First-principles data

compound & symmetry & case & method & calculated band gap Eg [eV] & experiment \\
\hline
rock-salt NaF & - & - & GW (G0W0@PBE) & 11.14 & band gap 11.5 eV (approximate) \\
CuAu-ordered InGaP2 & P-4m2 & +3% biaxial strain in the (001) plane, other dimensions held & MS2 & 0.87 & unstrained Ga0.5In0.5P (alloy, F-43m): band gap 1.9 eV (298 K, direct, disordered, lattice-matched to GaAs, spectroscopic ellipsometry) \\
cubic antiperovskite Na3OCl & - & (111) in-plane biaxial strain of -2% & HSE06@PBE & 3.73 & - \\
ordered W0.5Mo0.5O3 & P4cc & (110) in-plane biaxial strain of -2% & PBEsol & 0.86 & - \\